Simulation summary

compound & case & functional & remark & result \\
\hline
OH-terminated amorphous Al$_{2}$O$_{3}$ (7.2 OH nm⁻²) & reaction O-H* + Ru(chd)(CO)3 → O-Ru(CO)3(chd·H)* (Ru(chd)(CO)3 = tricarbonyl(1,3-cyclohexadiene)ruthenium), 1.11 nm² supercell, gas pressure 10 Pa & transition-state theory on ωB97M-V//r2SCAN+rVV10 & r2SCAN+rVV10 missed its lab check on sticking probabilities; a lower path may exist; one patch of a glass that a learned potential made; the slab has a lower form; with estimated vibrations & log10 of the first-order rate constant for reaction of the adsorbed species, in s⁻¹, at 250 °C -4.8 \\
OH-terminated amorphous SiO$_{2}$ (4.1 OH nm⁻²) & reaction O-H* + Hf(NMe2)4 → O-Hf(NMe2)3* + HNMe2 (Hf(NMe2)4 = tetrakis(dimethylamido)hafnium) at a full inhibitor layer of CF3COOH (bound by CF3COOH + OH* → C2O2F3* + H2O; 3.4 per nm²), 1.45 nm² supercell, gas pressure 10 Pa & transition-state theory on optB88-vdW//r2SCAN+rVV10 & not checked against measurements; from a constrained structure, not a true saddle; one patch of a glass that a learned potential made; the slab has a lower form; with estimated vibrations & log10 of the first-order rate constant for reaction of the adsorbed species, in s⁻¹, at 250 °C 7.4 \\
amorphous HfO2 with 6.7 OH per nm² & reaction O-H* + HfCp2Cl2 → O-Hf(C5H5)Cl2* + CpH (HfCp2Cl2 = dichlorobis(cyclopentadienyl)hafnium), 1.19 nm² cell, gas at 10 Pa & transition-state theory on HSE06-D3(BJ)//r2SCAN+rVV10 & r2SCAN+rVV10 missed its lab check on sticking probabilities; one patch of a glass that a learned potential made; with estimated vibrations & log10 of the first-order rate constant for reaction of the adsorbed species, in s⁻¹, at 250 °C 3.2 \\
pristine Ru(0001) & reaction Ru(chd)(CO)3 → C9H7O3Ru* + H* (by C-H scission; Ru(chd)(CO)3 = tricarbonyl(1,3-cyclohexadiene)ruthenium) at a full inhibitor layer of 3-hexyne (bound by hexyne → C6H9* + ½ H2; 3.2 per nm²), less one molecule per cell,, 1.57 nm² supercell, gas pressure 10 Pa & transition-state theory on optB88-vdW//r2SCAN+rVV10 & not checked against measurements; with estimated vibrations & log10 of the first-order rate constant for reaction of the adsorbed species, in s⁻¹, at 250 °C -2.3 \\
amorphous Si3N4 with 4.3 NH2 and 4.3 NH per nm² & reaction [C2H2N3]* + MoO2Cl2 → Cl* + [C2H2N3]MoO2Cl at a full inhibitor layer of 1,2,4-triazole (bound by triazole + NH2* → C2H2N3* + NH3; 3.4 per nm²), less one molecule per cell,, 1.16 nm² cell, gas at 10 Pa & transition-state theory on ωB97M-V//r2SCAN+rVV10 & not checked against measurements; its edge-sharing tetrahedra may be unusually reactive; one patch of a glass that a learned potential made; the slab has a lower form; with estimated vibrations & log10 of the first-order rate constant for reaction of the adsorbed species, in s⁻¹, at 400 °C -9.2 \\
pristine Cu(111) & reaction [C6H4N3]* + HfCp(NMe2)3 → NMe2* + [C6H4N3]Hf(C5H5)(NMe2)2* (HfCp(NMe2)3 = (cyclopentadienyl)tris(dimethylamido)hafnium) at a full inhibitor layer of benzotriazole (bound by benzotriazole → C6H4N3* + ½ H2; 4.7 per nm²), 1.48 nm² supercell, gas pressure 10 Pa & transition-state theory on rev-vdW-DF2//r2SCAN+rVV10 & not checked against measurements; a structure isn't fully relaxed; a surface atom is drawn up, over an unknown barrier; from a constrained structure, not a true saddle; with estimated vibrations & log10 of the first-order rate constant for reaction of the adsorbed species, in s⁻¹, at 250 °C -56.2 \\
pristine W(110) & reaction Mo(MeCp)(CO)2(NO) → Mo(MeCp)(CO)(NO)* + CO* (Mo(MeCp)(CO)2(NO) = dicarbonyl(methylcyclopentadienyl)(nitrosyl)molybdenum) at a full inhibitor layer of acetic acid (bound by AcOH → C2H3O2* + ½ H2; 7.4 per nm²), less one molecule per cell,, 1.48 nm² supercell, gas pressure 10 Pa & transition-state theory on rev-vdW-DF2//r2SCAN+rVV10 & not checked against measurements; from a constrained structure, not a true saddle; other bonds change too; the inhibitors move aside, over an unknown barrier; the top may be a constrained point on the way into the layer; with estimated vibrations & log10 of the first-order rate constant for reaction of the adsorbed species, in s⁻¹, at 250 °C -18.6 \\